- oxygen vacancy with 2 incorporated fluorine atoms near the interface of amorphous HfO2 on amorphous SiO2, in the amorphous HfO2, 2.0 Å away from interface 1: r2SCAN meta-GGA (remark: one site in one model; not checked against measurements) binding energy (positive if bound) relative to 2 free F atoms (charge 0 before and after) 12.59 eV, binding energy (positive if bound) relative to 2 free F atoms (Fermi level at the CBM of amorphous HfO2) 11.53 eV